Computed values

| Crystal | Symmetry | Case | Method | Result |
|---|---|---|---|---|
| CsNa2P11 | P21 | - | r²SCAN | calculated band gap 2.00 eV |
| NdSmGa2O6 | P21/m | - | r²SCAN | atomic volume 11.5 Å³/atom |
| RaPtSi | P213 | - | r²SCAN | atomic volume 25.9 Å³/atom |
| SmAgTe2 | P21/c | - | r²SCAN+rVV10 | crystal density 7.50 g cm⁻³; E_hull (compound itself excluded from the hull) 13 meV per atom |
| Rb2CuNbTe4 | C2 | - | r²SCAN+rVV10 | rigidity modulus 7 GPa; Young's modulus of elasticity 19 GPa |
| spinel ZnGa2O4 | Fd-3m | - | r²SCAN+rVV10 | energy of the next band above the CBM at the same k-point, relative to the CBM 3.58 eV; minimum splitting between the top two valence bands near the VBM 0.00 eV; smallest principal effective mass of holes 2.05 m_0; largest principal effective mass of holes 2.05 m_0; energy separation between the VBM and the opposite-spin valence band edge 0.00 eV; splitting between the top two valence bands at the VBM 0.38 eV |
| Na8Au2Te5Cl30 | P-1 | (001) surface, slab: large | the study of adsorption in HSE06+D4 (starting from r²SCAN+rVV10's structures) | adsorption energy E_ads of CO calculated using HSE06 with the D4 dispersion correction -0.68 eV |
| magnesium hafnate (MgHfO3) | R-3 | missing O atom (VO) | the study of a defect in DD-RSH-CAM (with r²SCAN's lattice and size correction) | donor ionization energy of the anion vacancy relative to the conduction band edge from DD-RSH-CAM 2.87 eV; defect acceptor level above the VBM (DD-RSH-CAM) 7.11 eV; DD-RSH-CAM depth of the defect's deepest level from the nearer band edge 3.76 eV |